We ran LAK on r²SCAN geometries on an O atom (bonded to 1 In, 1 Ga and 2 Zn; to 1 In and 2 Zn without the defect; 3.66 Å from the defect) at interstitial H (charge -1; as a hydroxyl; nearest metals Zn at 2.6 Å, Zn at 2.7 Å, In at 2.7 Å, Ga at 3.1 Å and Ga at 3.3 Å) in InGaZnO<sub>4</sub> with an amorphous structure (remark: such values missed their lab check; a learned potential made the glass; metals trap two of the electrons, and in HSE06 such forms are almost never as stable as charge +1; includes a lasting rearrangement of the glass) and found that its quadrupole coupling C_Q of ¹⁷O is -2.06 MHz.